{"formula": "LaN6Y5", "sg": "C2/m", "xc": "r2SCAN", "mean distance from Y to its 6 nearest neighbours [Å]": 2.471}
{"formula": "CNS2Sc3Y", "sg": "C2/m", "xc": "r2SCAN", "mean distance from Y to its 6 nearest neighbours [Å]": 2.515, "mean distance from Sc to its 6 nearest neighbours [Å]": 2.516}
{"formula": "LaYSc2Cu4O8", "sg": "C2/m", "xc": "r2SCAN", "mean distance from Y to its 6 nearest neighbours [Å]": 2.243, "mean distance from La to its 6 nearest neighbours [Å]": 2.368}
{"formula": "LaY2Mn4Sn4", "sg": "Immm", "xc": "r2SCAN", "mean distance from Y to its 6 nearest neighbours [Å]": 3.254}